First-principles data

FE Hf0.5Zr0.5O2(111) (Pca2_1) between (111)-oriented platinum plates with no voltage across them, 6 cation planes thick, ordered alloy, fcc Pt strained to fit the film, abrupt single-domain model, polarization counted from cubic fluorite, with Nb in place of all the outermost cations and 1/2 O added for each outermost cation at its top interface, polarized toward the top interface by RPBE on r2SCAN+rVV10 geometries (remark: not checked against measurements; an electrode reconstructed; rough, as the potential in the film isn't linear; the film became distorted at an interface) -> out-of-plane E-field in the film (negative if depolarizing) -3.2 MV/cm
short-circuited Ru(0001)/wurtzite AlN(0001)/Ru(0001) capacitor, 16 cation monolayers, hcp Ru strained to match the film in-plane, atomically abrupt single-domain model by r2SCAN+rVV10 (remark: not checked against measurements; sensitive to the k-mesh) -> out-of-plane E-field in the film (negative if depolarizing) 0.3 MV/cm
orthorhombic (Pca2_1) Hf0.5Zr0.5O2(001) ferroelectric capacitor with W(110) electrodes at zero bias, 8 cation planes thick, ordered alloy, bcc W strained to fit the film, abrupt single-domain model, polarization counted from cubic fluorite, with Zr in place of all the outermost cations at its top interface, polarized toward the top interface by RPBE on r2SCAN+rVV10 geometries (remark: not checked against measurements) -> out-of-plane E-field in the film (negative if depolarizing) 3.0 MV/cm
a shorted capacitor of polar (Pca21) ZrO2 (001) between Ta(110) electrodes, 8 cation planes thick, bcc Ta strained to fit the film, abrupt single-domain model, polarization counted from cubic fluorite by r2SCAN+rVV10 (remark: not checked against measurements) -> out-of-plane E-field in the film (negative if depolarizing) 2.7 MV/cm
HfO2(100) thin-film capacitor (tetragonal P42/nmc polymorph) with Ta-terminated TaN(111) electrodes at zero bias (short circuit), 8 cation monolayers, lattice of the polar phase, pc indices, fourfold axis in the plane, pointing along the polar phase's long axis, NaCl-structure TaN pseudomorphically strained to the film, abrupt interfaces, one domain by r2SCAN+rVV10 (remark: not checked against measurements; an electrode reconstructed) -> OOP electric field magnitude in the film 0.1 MV/cm
a shorted capacitor of wurtzite Zn0.67Mg0.33O (0001) between Rh-ended RhAl(001) electrodes, 8 cation planes thick, ordered alloy with zigzag chains of the rarer cation, CsCl-type RhAl strained to fit the film, abrupt single-domain model by r2SCAN+rVV10 (remark: not checked against measurements; the electrode is strained by up to 5.8%) -> out-of-plane E-field in the film (negative if depolarizing) 1.2 MV/cm
a shorted capacitor of tetragonal (P4mm) PbTiO3 (001) between Co-ended CoAl(001) electrodes, 16 cation planes thick, ending in TiO2 below and PbO above, CsCl-type CoAl strained to fit the film, abrupt single-domain model, polarized away from the top interface by RPBE on r2SCAN+rVV10 geometries (remark: not checked against measurements; sensitive to spin; carriers spilled into the film in r2SCAN+rVV10, so barriers and fields reflect a pinned band edge, not the interface) -> out-of-plane E-field in the film (negative if depolarizing) -3.0 MV/cm
wurtzite-phase ZnO(0001) film with top and bottom WSi2(110) electrodes shorted together, 8-cation-plane film, tetragonal WSi2 coherently strained to the film, abrupt interfaces, single domain by r2SCAN+rVV10 (remark: not checked against measurements; the electrode is strained by up to 5.8%; carriers spilled into the film in r2SCAN+rVV10, so barriers and fields reflect a pinned band edge, not the interface) -> out-of-plane E-field in the film (negative if depolarizing) 6.4 MV/cm
shorted capacitor of tetragonal (P42/nmc) ZrO2 (100) between O-ended RuO2(100) electrodes, 8 cation planes thick, clamped to the polar phase's lattice, pseudocubic indices, fourfold axis in the plane along the polar phase's long axis, rutile RuO2 strained to fit the film, single domain by PBEsol on r2SCAN+rVV10 geometries (remark: not checked against measurements; an electrode reconstructed; an interface reacted; sensitive to spin) -> OOP electric field magnitude in the film 0.1 MV/cm
polar Pca2_1 Hf0.5Zr0.5O2(001) slab between two RuAl(110) electrodes held at the same potential, 8 cation layers, ordered alloy, CsCl-structure RuAl lattice-matched to the film, abrupt monodomain, P measured from cubic fluorite, top interface with an extra 1/2 N per outermost cation, polarization directed toward the top interface by LDA on r2SCAN+rVV10 geometries (remark: not checked against measurements) -> out-of-plane E-field in the film (negative if depolarizing) -1.0 MV/cm
metal-ferroelectric-metal stack of (001)-oriented P4mm PbTiO3 and Au(001) electrodes at zero bias, 17 cation planes thick, PbO-terminated, fcc Au electrodes strained to the film, abrupt single-domain model by RPBE on r2SCAN+rVV10 geometries (remark: not checked against measurements; the electrode is strained by up to 5.7%) -> out-of-plane E-field in the film (negative if depolarizing) -3.2 MV/cm
a shorted capacitor of polar (Pca21) Hf0.5Zr0.5O2 (001) between Ti-ended TiN(111) electrodes, 8 cation planes thick, ordered alloy, rock-salt TiN strained to fit the film, abrupt single-domain model, polarization counted from cubic fluorite, with Hf in place of all the outermost cations at its top interface, polarized toward the top interface by TASK on r2SCAN+rVV10 geometries (remark: not checked against measurements) -> out-of-plane E-field in the film (negative if depolarizing) 0.2 MV/cm